First-principles data

Task: estimate the PBE+D3(BJ) result for AlB7P8 (space group Imm2, #44) (external pressure of 1 GPa).
Answer: density of states N(E) averaged over approximately E_F ± 0.4 eV 0.060 states/eV per atom

Task: estimate the DFT-PBE result for ordered AlAs0.5Sb0.5 (space group R3m, #160).
Answer: effective mass of electrons 0.08 m_e

Q: What does MACE-MPA-0 (machine-learned potential) give for TiO2 (space group P3121)?
A: The lowest zone-center optical phonon frequency (negative if imaginary) is 74.67 cm⁻¹.

Q: What does AM05 give for rock-salt AgCl (space group Fm-3m, #225) (initialized in the P21/m phase)?
A: The computed VBM–CBM gap is 0.85 eV.
Measurements on AgCl (Fm-3m) find a band gap of 3.2 eV (indirect).

Q: What does SevenNet-0 (machine-learned potential) give for Cs2PbHgBr6 (space group P4/mmm, #123)?
A: The V/N is 40.1 Å^3/atom.

Q: What does DFT-PBEsol give for alpha-Cs3Sb2Cl9 (space group P321) (at 8 GPa)?
A: The effective mass of electrons is 0.36 m_e.

Task: estimate the DFT-PBE result for Ta2NbSbO10 (space group Pm, #6) (under uniaxial strain of +2% in the [100] direction, other dimensions fixed).
Answer: strain-induced change in total energy 5.480 meV/atom and uniaxial stress (tension positive) 6.220 GPa

Q: What does PBE+D3(BJ) give for ordered WS1.5Te0.5 (space group P3m1, #156) (uniaxial [1-100] strain of -1.2%)?
A: The hole effective mass (harmonic mean over directions) is 0.797 m_e, the strain-induced change in total energy is 1.949 meV/atom and the uniaxial stress (tension positive) is -2.700 GPa.